Calculated properties

Nb at the (10-11)[1-210] symmetric tilt grain boundary of hcp Ru, solute coverage of one atom per 0.66 nm² by RPBE (remark: only its sign in r2SCAN was checked against measurements) → Rice-Wang change in the work of separation per solute atom (negative if embrittling) (solute left where the cleavage finds it) 0.25 eV
Cl at the Σ17 (530)[001] symmetric tilt grain boundary in bcc Mo, one solute atom per 0.87 nm² by r²SCAN (remark: only its sign was checked against measurements) → Rice-Wang change in the work of separation per solute atom (negative if embrittling) (solute at its most stable site on either fracture surface) -4.45 eV, change in the work of separation per area (solute at its most stable site on either fracture surface) -0.82 J/m²
Ti segregated at the Σ9 (221)[1-10] symmetric tilt grain boundary in fcc Cu, solute coverage of one atom per 0.77 nm² by RPBE (remark: only its sign in r2SCAN was checked against measurements) → Rice-Wang change in the work of separation per solute atom (negative if embrittling) (solute left where the cleavage finds it) 0.58 eV